{"formula": "Sc4CS2", "sg": "Cmmm", "xc": "r²SCAN", "formation enthalpy [eV atom⁻¹]": -1.5}
{"formula": "monoclinic Ag2Al5", "sg": "C2/m", "xc": "LDA", "mean atomic volume [Å3/atom]": 16}
{"formula": "Hf2Ti3MoN6", "sg": "P-3m1", "xc": "PET-MAD-S 1.6 (machine-learned potential)", "formation enthalpy [eV atom⁻¹]": -1.7}
{"formula": "calcite LuBO3", "sg": "R-3c", "xc": "HSE06+BSE", "remark": "doubtful", "ground-state direct-exciton binding energy [eV]": 1.233, "lowest bright exciton energy [eV]": 6.146, "BSE refractive index at 589 nm": 1.882}
{"formula": "orthorhombic YSc2AlN4", "sg": "Cmmm", "xc": "r²SCAN", "lattice parameter along the a axis [Å]": 6.342, "cell parameter along the b axis [Å]": 9.076, "c-axis lattice parameter [Å]": 3.183, "ρ [g cm⁻³]": 4.745, "mean nearest-neighbor separation [Å]": 2.206, "shortest Sc nearest-neighbour distance [Å]": 2.248}
{"formula": "HfZr5In3N3", "sg": "Cm", "xc": "r2SCAN+rVV10+SOC", "mean atomic volume [Å3/atom]": 17}
{"formula": "monoclinic HfVGe4", "sg": "C2/m", "xc": "PBEsol", "lowest optical phonon frequency at Γ (imaginary shown as negative) [cm^-1]": 109.0}
{"formula": "tetragonal SrAg5Ga", "sg": "I-4m2", "xc": "SevenNet-l3i5 (machine-learned potential)", "lowest optical phonon frequency at Γ (imaginary shown as negative) [cm^-1]": 27.01}
{"formula": "SrCaSb2O4Cl2", "sg": "Amm2", "xc": "r²SCAN", "remark": "without LO-TO splitting", "ω_max(Γ) [cm^-1]": 610}
{"formula": "triclinic Ga2Si2S3O3", "sg": "P1", "xc": "DD-r2SCANH", "calculated E_g [eV]": 3.6}
{"formula": "Bi2ScAlO6", "sg": "R3", "case": "+1.5% biaxial strain in the (0001) plane, other dimensions held", "xc": "PBEsol", "lowest optical phonon frequency at Γ (imaginary shown as negative) [cm^-1]": 71.47, "direction-averaged optical dielectric constant": 6.146, "orientationally averaged refractive index in the long-wavelength limit": 2.479, "optical birefringence (extraordinary minus ordinary)": -0.080}
{"formula": "WCu2", "sg": "P6/mmm", "case": "on the lattice of TiCu2", "xc": "EAM (force field)", "lowest optical phonon frequency at Γ (imaginary shown as negative) [cm^-1]": -37.12}
{"formula": "MoB2", "sg": "P63/mmc", "xc": "WC", "density of states N(E) averaged over approximately E_F ± 0.4 eV [states/eV per atom]": 0.273}
{"formula": "orthorhombic ordered Sn0.125Ge0.625Si0.25", "sg": "Pmm2", "xc": "HSE06", "mean atomic volume [Å3/atom]": 23}
{"formula": "Ba4SrO5", "sg": "I4/m", "case": "+1.12% shear strain between [110] and [001]", "xc": "PBEsol", "E_strain [meV/atom]": 0.285, "σ_shear [GPa]": 0.411}
{"formula": "monoclinic CaMnS2O8", "sg": "C2/m", "xc": "SCAN+rVV10", "formation enthalpy [eV atom⁻¹]": -2.2}